DFT results

With DFT (r2SCAN), we obtain for a neutral Pd vacancy (site 1 of 4) in ZrPd9Sb2 in P4/mmm (24-atom cell, from the pure elements) a formation energy of 2.1 eV.